First-principles data

hcp Mg, Pb on a lattice site, substituted fraction x = 1/36 | r2SCAN meta-GGA | DOS within ~0.4 eV of E<sub>F</sub> 0.344 states/eV per atom
tetragonal BaLaTi<sub>2</sub>O<sub>6</sub> (space group P4/mmm), neutral vacant O site (site 2 of 3), 30-site supercell, all Δμ = 0 relative to the elemental phases | DFT (PBEsol) | E<sub>f</sub> 5.55 eV
tetragonal Sr<sub>2</sub>Rh<sub>3</sub>PdGe<sub>4</sub> (space group P-4m2), neutral vacant Ge site (site 1 of 3), 30-site supercell, all Δμ = 0 relative to the elemental phases | r2SCAN+SOC (remark: doubtful: it includes the strain energy of another functional's geometry) | E<sub>f</sub> 1.55 eV
Ti3TaW4 (space group Cmm2), (100) surface, 7.9 Å film | optB88-vdW | DOS within ~0.2 eV of E<sub>F</sub> 1.203 states/eV per atom
monoclinic SrLa<sub>5</sub>Au<sub>6</sub> (space group C2/m), Pt dopant on an Au site (next to 6 Au, 6 La and 2 Sr), substituted fraction x = 1/18 | WC | DOS within ~0.4 eV of E<sub>F</sub> 0.836 states/eV per atom
tetragonal SrCa<sub>3</sub>Mg<sub>4</sub> (space group P4/mmm), neutral antisite Sr on the Mg sublattice, periodic cell with 32 atoms | r2SCAN meta-GGA | DOS within ~0.4 eV of E<sub>F</sub> 0.811 states/eV per atom
hexagonal Mn<sub>3</sub>Ge, Pt dopant on a Ge site, substituted fraction x = 1/6 | SevenNet-l3i5 (machine-learned potential) | energy of substitution 0.31 eV
(001)-oriented orthorhombic BaCaSn surface (space group Pnma), 19.1 Å thick film | r2SCAN meta-GGA | valence band maximum below the vacuum level 2.41 eV
(010)-oriented monoclinic Ba<sub>3</sub>Pd<sub>2</sub>Cu<sub>2</sub> surface (space group C2/m), 10.9 Å thick film | vdW-DF2 | computed energy gap 0.00 eV
A15 Nb<sub>3</sub>Ir | PBEsol+DMFT | max. long-lived d moment (PM state) 0.063 μB | highest instantaneous on-site magnetic moment of the d electrons 1.718 μB
SrNi2Ge (space group P63/mmc), Pd substituting for Ni, 1 in 16 | HSE12s | DOS within ~0.4 eV of E<sub>F</sub> 0.436 states/eV per atom
(010)-oriented orthorhombic Ta<sub>2</sub>NbW<sub>3</sub> surface (space group Cmmm), 20.4 Å thick film | HSE12 | computed energy gap 0.00 eV
FeNi<sub>2</sub>, (001)-oriented slab, film thickness ~9 Å | DFT (PBEsol) | DOS within ~0.2 eV of E<sub>F</sub> 0.937 states/eV per atom | DOS spin polarization near E<sub>F</sub> -61.21 % | maximum atom-resolved spin moment 3.020 μB
(101)-oriented tetragonal Sr<sub>2</sub>CaAu<sub>2</sub> surface (space group P4/mbm), 11.8 Å thick film | MS-PBEl (remark: doubtful: it includes the strain energy of another functional's geometry) | surface energy 0.64 J/m²
triclinic Pb<sub>4</sub>Cd<sub>3</sub>S<sub>5</sub>Te<sub>2</sub> (space group P1), neutral vacant S site (site 4 of 5), periodic cell with 28 atoms | HSE06 hybrid DFT | computed max. energy gap near E<sub>F</sub> 1.037 eV | computed E<sub>LUMO</sub> − E<sub>HOMO</sub> 1.037 eV
(110)-oriented tetragonal RuIr<sub>2</sub>Co surface (space group P4/mmm), 3.8 Å thick film | HSE06 hybrid DFT | computed energy gap 0.00 eV
M-type GdTaO<sub>4</sub> (space group C2/c), Al dopant on a Ta site, substituted fraction x = 1/4 | DFT (PBEsol) | cell parameter a 7.029 Å | unit-cell edge length b 10.97 Å | lattice parameter c 5.055 Å | average distance from the impurity site to the 4 nearest atoms 1.810 Å | change in average atomic volume -1.152 %
Co2Al3Si (space group Fd-3m) | HSE12s | DOS within ~0.4 eV of E<sub>F</sub> 0.261 states/eV per atom
CdHg5Se6 (space group P31m) | HSE06 hybrid DFT | average volume per atom 29.4 Å^3/atom
tetragonal Hf<sub>4</sub>SnGe (space group P4/mcc) | SevenNet-0 (machine-learned potential) (remark: without LO-TO splitting) | highest phonon wavenumber at q = 0 (without LO–TO splitting) 263 cm^-1
cubic SiSn (space group I2<sub>1</sub>3) | r2SCAN-L (remark: doubtful: it includes the strain energy of another functional's geometry) | ΔE<sub>f</sub> 0.38 eV per atom
(100)-oriented tetragonal TaRu<sub>2</sub>Ge surface (space group I4/mmm), 8.3 Å thick film | r2SCAN meta-GGA | computed energy gap 0.00 eV
(100)-oriented monoclinic Mo<sub>3</sub>IrPt<sub>2</sub> surface (space group P2/m), 14.6 Å thick film | MACE-MPA-0 (machine-learned potential) | surface energy 2.37 J/m²
trigonal Ga<sub>4</sub>NP<sub>2</sub>As (space group P3m1), neutral vacant As site, 32-site supercell, all Δμ = 0 relative to the elemental phases | PET-MAD-S 1.6 (machine-learned potential) | E<sub>f</sub> 2.43 eV